r2SCAN with HSE06 band edges run on AgCd2GaS4 [I-42m], Yb_Cd finished: (+1/0) charge transition level above the VBM = 1.04 eV, (+1/0) charge transition level below the CBM = 1.06 eV
r2SCAN with HSE06 band edges run on SrCa2O3 [P-3m1], Li_Sr (remark: further charges may be stable) finished: (0/-1) charge transition level above the VBM = 0.93 eV, (0/-1) charge transition level below the CBM = 4.07 eV
r2SCAN with HSE06 band edges run on Cu3P4S3Br3 [Pnma], v_S, Wyckoff site 4c, atomic coordinates 0.44, 0.25, 0.38 finished: (0/-1) charge transition level above the VBM = 1.97 eV, (0/-1) charge transition level below the CBM = 0.74 eV, (-1/-2) charge transition level above the VBM = 2.51 eV, (-1/-2) charge transition level below the CBM = 0.20 eV
r2SCAN with HSE06 band edges run on silicon diphosphate [P63/m], v_Si finished: (+2/+1) charge transition level above the VBM = 0.45 eV, (+2/+1) charge transition level below the CBM = 7.74 eV, (+1/0) charge transition level above the VBM = 1.61 eV, (+1/0) charge transition level below the CBM = 6.57 eV, (0/-1) charge transition level above the VBM = 2.46 eV, (0/-1) charge transition level below the CBM = 5.72 eV